Computed values

r2SCAN on HSE06 geometries gives a H interstitial in cubic boron nitride (charge 0, spin 1/2, about C3v symmetry, nucleus: N with 1 H at 1.05 Å and 3 B at 1.52 Å, 2.36 Å from the atom with the most spin) (remark: in a test radical the isotropic part was over 25% off the all-electron value) an isotropic ¹⁴N hfcc of 59.4 MHz and a ¹⁴N anisotropic hyperfine constant b (A∥ = a + 2b) of 10.5 MHz. r2SCAN on HSE06 geometries predicts that a Si-site vacancy in β-silicon nitride (charge -1, spin 1/2, about C1 symmetry, nucleus: N with 1 N at 1.50 Å and 2 Si at 1.73 to 1.77 Å, part of the defect, 4.01 Å from the atom with the most spin) (remark: in a test radical the isotropic part was over 25% off the all-electron value) has an isotropic ¹⁴N hfcc of -0.22 MHz and a ¹⁴N anisotropic hyperfine constant b (A∥ = a + 2b) of 0.09 MHz. HSE gives an Al-site vacancy paired with O incorporated on the N sublattice in aluminum nitride (AlN) (charge 0, spin 1, about Cs symmetry, nucleus: N with 3 Al at 1.87 to 1.88 Å, with the most spin, mean of 2 alike) an isotropic ¹⁴N hfcc of 14.8 MHz, a ¹⁴N anisotropic hyperfine constant b (A∥ = a + 2b) of 17.4 MHz, a ¹⁴N NQCC of 5.12 MHz, a η_EFG of 0.03, a Voronoi spin population of the atom of 0.767 electrons and a N_s↑ − N_s↓ in the atom's PAW sphere of 0.020 electrons. DD-PBE0 on HSE06 geometries gives interstitial N paired with B incorporated on the Ga sublattice in gallium(III) nitride (GaN) (charge +1, spin 1, about Cs symmetry, nucleus: N with 1 N at 1.27 Å and 2 Ga at 1.96 Å, part of the defect, 1.27 Å from the atom with the most spin) an isotropic ¹⁴N hfcc of 9.97 MHz, a ¹⁴N anisotropic hyperfine constant b (A∥ = a + 2b) of 12.2 MHz, a ¹⁴N NQCC of 0.97 MHz and a Voronoi spin population of the atom of 0.747 electrons.